Simulation summary

rev-vdW-DF2//r2SCAN+rVV10 predicts that the etch step (*O)3Si(SH) + HF(g) + H2O(g) → (*O)3SiF + H2O(g) + H2S(g) (HF replacing SH, with H2O as the proton's relay) on (101) surface of α-cristobalite SiO2 with a single-silanol density of 4.9 nm⁻² (cell area 1.63 nm²) (remark: not checked against measurements) has an E(slab with both reactants co-adsorbed) − E(slab) − ΣE(isolated molecules) of -1.18 eV, an E_rxn (non-interacting products minus non-interacting reactants) of -0.62 eV, a ΔE_rxn (separated reactants → separated products, best site found) of -0.72 eV, a ΔE (separated reactants → adsorbed products) of -1.52 eV and a total desorption energy of the two gaseous products of 0.90 eV. r2SCAN+rVV10 gives the etch step (*Si)GeH2F + HF(g) + H2O(g) → *SiH + GeH2F2(g) + H2O(g) (HF breaking the last Ge-Si back bond, with H2O as the proton's relay) on H/Si(111) at a coverage of one H on every top-layer Si atom (cell area 1.15 nm²) (remark: not checked against measurements) an E(slab with both reactants co-adsorbed) − E(slab) − ΣE(isolated molecules) of -1.00 eV, an E_rxn (non-interacting products minus non-interacting reactants) of -0.18 eV, a ΔE (separated reactants → adsorbed products) of -0.65 eV and a total desorption energy of the two gaseous products of 0.47 eV. HSE06-D3(BJ)//r2SCAN+rVV10 predicts that the etch step (*N)SiF3 + H2O(g) + H2O(g) → *NH + H2O(g) + SiF3(OH)(g) (H2O breaking the last Si-N back bond, with a second H2O as the proton's relay; once the site has reacted with 2 HF; the site also has a dative bond) on β-Si3N4(0001) with 6.0 NH2 and 6.0 NH per nm² (1.50 nm² cell) (remark: not checked against measurements; the reference surface relaxed to a lower form) has an initial-state coadsorption energy E_coads for both molecules (negative values indicate binding) of -1.10 eV. RPBE//r2SCAN+rVV10 gives the etch step (*Ge)GeF3 + HF(g) + NH3(g) → *GeH + GeF4(g) + NH3(g) (HF breaking the last Ge-Ge back bond, with NH3 as the proton's relay; once the site has reacted with 2 HF) on Ge(110):H with one H per top Ge (1.36 nm² supercell) (remark: not checked against measurements) an initial-state coadsorption energy E_coads for both molecules (negative values indicate binding) of -0.64 eV, an energy of the separated products relative to the separated reactants of -1.17 eV, a ΔE_rxn (separated reactants → adsorbed products, before desorption) of -0.81 eV and a total desorption energy of both gaseous products of -0.36 eV. ωB97M-V//r2SCAN+rVV10 predicts that the etch step (*Ge)Ge(OH)3 + H2O(g) + H2O(g) → *GeH + Ge(OH)4(g) + H2O(g) (H2O breaking the last Ge-Ge back bond, with a second H2O as the proton's relay; once the site has reacted with 2 H2O) on Si0.5Ge0.5(100)-(2×1) with its dimer atoms each bearing one H (1.22 nm² supercell) (remark: not checked against measurements; one random arrangement of the alloy) has an initial-state coadsorption energy E_coads for both molecules (negative values indicate binding) of -0.92 eV, an energy of the separated products relative to the separated reactants of 0.26 eV, a ΔE_rxn (separated reactants → adsorbed products, before desorption) of -0.66 eV and a total desorption energy of both gaseous products of 0.92 eV.